Simulation summary

TASK run on vacancy on an O site with F incorporated, near the interface of SiO₂ on 4H-SiC(112̄0), d_int = 0.6 Å (in a-SiO₂, from interface #1) (remark: one site in one model; a metastable level in HSE06; the same calculation in HSE06 missed its lab check) finished: transition level above valence band of 4H-SiC (+1/0) = 2.66 eV, transition level above valence band of 4H-SiC (0/-1) = 1.54 eV